[HSE06] MgCuAl [I4mm, tetragonal]: volume per atom = 16.0 Å³ per atom
[SevenNet-0 (machine-learned potential)] CdZn5S4Te2 [P3m1, trigonal]: ΔH_f = -0.62 eV per atom